Simulation summary

HISS gives SrAs(100) in Immm (thickness t = 9.1 Å) an ionization potential of 3.1 eV.
PBEsol+SOC predicts that NpCs2Br6(111) in Fm-3m (thickness t = 12.7 Å) has an ionization potential of 4.9 eV.
SOGGA gives TcSrO3(100) in C2/m (thickness t = 12.2 Å) an ionization potential of 3.3 eV.
r2SCAN+D3(BJ) gives PbMg2S3(11-20) in P-3m1 (thickness t = 3.8 Å) an ionization potential of 5.9 eV.
HISS gives manganese hexafluorotitanate(001) in Fm-3m (thickness t = 4.0 Å) an ionization potential of 9.5 eV.
HISS+SOC predicts that the (010) surface of Cd4S3Te in Cm (10.6 Å film) has an ionization potential of 6.4 eV.
HSE06 hybrid DFT predicts that a two-dimensional structure of Ge2O3 in R-3 (1 ML) has an ionization potential of 6.6 eV.
rev-vdW-DF2 gives a sheet of monoclinic GaTe in C2/m (2 layers) an ionization potential of 5.1 eV. In the lab, GaTe (C2/m) shows an ionisation energy of 4.95 eV.
HISS+SOC predicts that AgSbSe(010) in Pnma (thickness t = 4.3 Å) has an ionization potential of 5.5 eV.
TASK gives SnAgSb(110) in F-43m (thickness t = 7.1 Å) an ionization potential of 4.1 eV.
GGA-PBEsol gives the (010) surface of BeCdSe2 in Pmc21 (13.9 Å film) an ionization potential of 5.5 eV.
r2SCAN meta-GGA gives Cd2Mg2S3Te(11-20) in R3m (thickness t = 8.4 Å) an ionization potential of 6.0 eV.
HSE06 hybrid DFT gives cadmium sulfide(010) in Pmmn (thickness t = 19.1 Å) an ionization potential of 6.5 eV. When CdS (P63mc) is measured, the ionisation energy is 7.21 eV.
HISS+SOC predicts that the (100) surface of CsGaH4 in Pnma (4.9 Å film) has an ionization potential of 7.5 eV.
HSE06 hybrid DFT predicts that Zn2Hg2CdSe5(010) in Imm2 (thickness t = 8.3 Å) has an ionization potential of 5.9 eV.
GGA-PBEsol gives Gd2S3-type yttrium oxide(001) in Pnma (thickness t = 19.2 Å) an ionization potential of 4.0 eV.